Compound  Space group  System  Theory  Remark  Result
MgO₆V₂  C2/m  -2.4% biaxial strain in (010), no Poisson relaxation  GLLB-SC  -  computed smallest direct gap 4.568 eV
AuBaPb₃  I4mm  -  LDA  -  volume 30 Å³ per atom
SnSiO4  I-4  +1.5% biaxial strain in the (001) plane  rigid-ion Morse (force field)  doubtful  energy relative to the unstrained cell 1.880 meV/atom; mean in-plane stress, positive in tension 0.889 GPa
WNbGeSi3  P4/mmm  -  HSE06  -  density of states within about 0.4 eV of the Fermi level 0.197 states/eV per atom